Computed values

r2SCAN+rVV10 run on otherwise H-covered GaN(0001), strained by −3.0% in its plane, reaction NH2* + H* → NH3(g) (recombinative desorption) at two neighbouring top atoms (Ga-NH2 and Ga-H), H on three top atoms in four, 0.99 nm² cell (remark: the surface rearranged as it relaxed) finished: zero-point energy correction to the activation energy = -0.09 eV, zero-point vibrational contribution to the energy of reaction to the separated products = -0.04 eV
r2SCAN+rVV10 run on amorphous Al₂O₃ with a surface OH concentration of 7.2 × 10¹⁴ cm⁻², etch step *Al + *OH + HCl(g) + H2O(g) → *Al-Cl + H2O(g) + H2O(g) (HCl turning OH into H2O, with H2O as the proton's relay), cell area 1.11 nm² (remark: one patch of a glass that a learned potential made; other bonds change too; the saddle covers only a later part of the step; the saddle may be that of another motion; the surface is metastable, as it has a lower form) finished: zero-point correction to the activation barrier (from an intermediate) = 0.02 eV, ZPE(TS) − ZPE(separated reactants) = 0.15 eV
r2SCAN+rVV10 run on otherwise bare Ge₀.₈₇₅Sn₀.₁₂₅(001)-2×1 surface, biaxially strained by −1.9% to match the in-plane lattice of Ge, reaction H* + H* → H2(g) (recombinative desorption) at neighbouring atoms of two dimers in one row (Ge-H and Ge-H), surface supercell of 2.56 nm² (remark: one random arrangement of the alloy) finished: zero-point energy correction to the activation energy = -0.09 eV
r2SCAN+rVV10 run on OH-functionalized amorphous SiO₂ at 4.1 OH/nm², etch step (*O)3SiF + CH3F(g) → (*O)2SiF2 + *OCH3 (CH3F breaking the Si-O back bond), at the silicon atom that originally has one 1.58 Å Si-F bond and 1.60, 1.61 and 1.63 Å Si-O bonds, losing the 1.63 Å bond, 1.45 nm² per cell (remark: one patch of a glass that a learned potential made; one site of one small amorphous model; the reference surface relaxed to a lower form; the surface is metastable, as it has a lower form) finished: ΔZPE‡ (relative to the adsorbed state) = -0.06 eV, ZPE correction to ETS (referenced to the separated reactants) = -0.03 eV, zero-point energy term in the adsorption energy of the pre-reaction complex = 0.03 eV, ΔZPE_rxn (separated reactants → product) = 0.04 eV
r2SCAN+rVV10 run on Si(001)-2x1:H, reaction GaCl3(g) + H* → GaCl2* + HCl(g) (exchange with a surface group; the two bonds swap partners) at a surface Ge atom next to Ge, surface supercell of 2.36 nm² finished: ΔZPE‡ (transition state minus adsorbed state) = -0.09 eV, zero-point correction to ETS, with the separated reactants as the zero of energy = -0.08 eV, ZPE shift of the initial-state adsorption energy (before reaction) = 0.01 eV, ΔE_ZPE of the overall reaction, from separated reactants to separated products = -0.04 eV
r2SCAN+rVV10 run on Si(001)-(2×1):H surface with SB steps of the rebonded type, bare only at the reaction site, reaction SiHCl3(g) → SiHCl2* + Cl* (dissociative adsorption) at the two atoms of the upper terrace's last dimer (bare Si and bare Si), surface supercell of 4.73 nm² (remark: a bare dimer is flat rather than buckled in some state) finished: ΔZPE‡ (transition state minus adsorbed state) = -0.01 eV, zero-point correction to ETS, with the separated reactants as the zero of energy = -0.01 eV, ZPE shift of the initial-state adsorption energy (before reaction) = 0.00 eV, change in zero-point energy from the separated reactants to the product = 0.02 eV
r2SCAN+rVV10 run on Mo(110) with 5.4×10¹⁴ Cl/cm² on its terrace, etch step *MoOCl + *Cl → MoOCl2(g) (the Mo is an adatom, and takes Cl from the terrace), cell area 1.12 nm² finished: ZPE correction to the activation energy = -0.02 eV
r2SCAN+rVV10 run on H-terminated Ge(100)-(2×1) (one H per dimer atom), etch step (*Ge)2GeF2 + HF(g) + H2O(g) → (*Ge)GeF3 + *GeH + H2O(g) (HF breaking the Ge-Ge back bond, with H2O as the proton's relay; once the site has reacted with 1 HF), in-plane cell area of 1.28 nm² finished: ΔZPE‡ (relative to the adsorbed state) = -0.08 eV, ZPE correction to ETS (referenced to the separated reactants) = 0.10 eV, change in zero-point energy on co-adsorption of the two molecules before they react = 0.17 eV, ZPE contribution to the overall reaction energy (reactants and products both separated) = 0.01 eV